| Crystal | Symmetry | Functional | Lowest ω_opt(Γ) (< 0 if imaginary) [cm^-1] | Mean phonon thermal conductivity κ_ph at a temperature of 300 K [W/(m·K)] | Isotopically pure lattice thermal conductivity κ_pure at 300 K, averaged over x, y and z [W/(m·K)] |
|---|---|---|---|---|---|
| orthorhombic CO2 | Pna2_1, #33 | r2SCAN | 278.6 | 75.92 | 76.19 |